First-principles data

[r2SCAN] Ta4N5 (I4/m), dilute Cu solute (remark: it replaces Ta): dissolution enthalpy under solute-saturated conditions = 1.61 eV, volume change = 0.2 Å³ per solute atom
[r2SCAN] Sr₂Cr₃As₂O₂ (I4/mmm), (114) face, terminated by Cr over SrAs and, on the other side, terminated by SrAs over Cr₂O₂: γ_avg = 1.23 J/m^2, isotropic part of the mean tensile surface stress = 0.2 N/m
[r²SCAN+rVV10 with HSE06 band edges] MgCdSn₂As₄ (I4̄), Mg-on-Sn antisite, site 2b at 0 0 0.5, in the growth that favours it most (remark: further charges may be stable): defect formation energy at the valence band maximum (q = 0) = 2.04 eV, defect formation energy at the valence band maximum (q = -1) = 2.09 eV, defect formation energy at the valence band maximum (q = -2) = 2.39 eV
[r2SCAN] baddeleyite-type hafnium oxide, complex of a S dopant on an O site and a native O interstitial (remark: S_O–O_i(+4) has rearranged away from the named sites): metastable transition level (5+/4+) above Ev = -0.67 eV, metastable transition level (4+/3+) above Ev = 1.03 eV
[r2SCAN] CsLiCdP₂O₇ (Pmc2₁), (110) face, terminated by 2 Cs over O: perpendicular relaxation of the outermost cesium atoms away from the slab's central plane = -0.23 Å
[r²SCAN+rVV10 with HSE06 band edges] C8H14ClGaN6S2 (P-1), O on Cl's site, in equilibrium with the phases into which the crystal would decompose: defect formation energy at the valence band maximum (q = 0) = 1.87 eV, defect formation energy at the valence band maximum (q = -1) = 2.58 eV
[r²SCAN with HSE06 band edges] CaSc₂O₄ (calcium scandate) (Fd3̄m), Sc-site vacancy: 300 K emission peak width (FWHM) for capture of a CBM electron by the -2 charge state = 0.66 eV
[r²SCAN+rVV10] BaLa₅Te₈ (I4̄), (101) face, terminated by half a plane of Te over Ba: work function Φ = 3.23 eV
[r2SCAN] BaPt₂Sb₂ (C2/m), (111̄) face, terminated by half a plane of Ba over Pt: mean tensile surface stress (τ11 + τ22)/2 = 1.1 N/m
[r²SCAN with HSE06 band edges] Sr₃W₂O₉ (C2/c), Tb dopant on a Sr site, site 4e at 0 0.24 0.25, in the growth that favours it most (remark: further charges may be stable): formation energy with the Fermi level at midgap = -0.46 eV
[r²SCAN+rVV10 with HSE06 band edges] Sr₂CaP₂ (Ibam), native Sr interstitial (remark: further charges may be stable): N_unpaired (q = +2) = 0.00, N_unpaired (q = 0) = 2
[r2SCAN] NdRh₂Si₂ (I4/mmm), (001) face, terminated by half a plane of Nd over Si: perpendicular relaxation of the outermost neodymium atoms away from the slab's central plane = -0.28 Å
[HSE06] YMgInTe₃ (Cmcm), (011) face, terminated by Mg over Te, from the bulk band edges: ionization potential (IP) = 4.81 eV
[r²SCAN with HSE06 band edges] Zr3SiO8 (I-42m), interstitial Zr (remark: further charges may be stable): full width at half maximum of the emission band at room temperature for hole capture at charge +2 = 0.53 eV
[HSE06] chalcopyrite copper gallium sulfide, Ga-on-Cu antisite (remark: further charges may be stable): transition level (2+/0) above Ev = 1.45 eV, transition level (2+/0) below Ec = 0.69 eV
[r²SCAN with HSE06 band edges] ZnGa₄As₄S (R3m), vanadium dopant on a Zn site, in the growth that favours it most: defect formation energy at the valence band maximum (q = +1) = 0.84 eV, defect formation energy at the valence band maximum (q = 0) = 1.22 eV